DFT results

Formula  Symmetry  System  Functional  Remark  Result
GaBe2CuSe4(110) slab  I-42m  top layer Be2Se2, then CuGaSe2, from the bulk band edges  DFT-HSE06  -  valence band maximum below the vacuum level 6.07 eV
CaSc2O4  Pnma  Ca migration by the vacancy mechanism, charge: 2, path: the easiest  HSE06 on a learned potential's paths  -  activation barrier for hopping 0.75 eV
ordered Hg0.5Zn0.5S  Pmn2_1  S on the Zn site (SZn)  r2SCAN with HSE06 band edges  -  emission linewidth at room temperature for electron capture by the +1 charge state 0.38 eV
Bi4Te2.25Se0.75  R-3m  random alloy  r2SCAN+rVV10  -  average Bi–Te bond length 3.16 angstrom; average Bi–Se bond length 3.02 angstrom
C12H16CaK2N12O16  C2/m  La-on-Ca substitution (LaCa)  r2SCAN+rVV10 with HSE06 band edges  further charges may be stable  0–0 transition energy for hole capture starting from charge state 0 4.61 eV; Franck–Condon shift for hole capture at charge 0 1.80 eV; average phonon energy for hole capture in charge state 0 119 meV; classical barrier for nonradiative hole capture in charge state 0 1.11 eV; emission peak energy for radiative hole capture in charge state 0 2.82 eV; spectral width of the emission at room temperature (h⁺ capture, initial q = 0) 1.10 eV
anti-bixbyite trimagnesium dinitride  -  Al-on-Mg substitution (AlMg), in the growth limit that most favours this defect  r2SCAN with HSE06 band edges  -  defect formation energy at the valence band maximum (q = +1) -1.94 eV; defect formation energy at the valence band maximum (q = 0) 0.78 eV
Rh3NiV2(110) slab  Cmmm  top layer Ni, then Rh  DFT-r2SCAN  -  WF 4.48 eV
monoclinic hafnium dioxide  P2_1/c  O vacancy (VO), Wyckoff position 4e at (0.43, 0.17, 0.66)  DFT-HSE06  further charges may be stable  double donor level (+2/+1) above Ev 3.70 eV; double donor level (+2/+1) below Ec 2.02 eV; donor level (+1/0) above Ev 4.14 eV; donor ionization energy (+1/0) 1.58 eV; acceptor ionization energy (0/−1) 5.43 eV; acceptor level (0/−1) below Ec 0.29 eV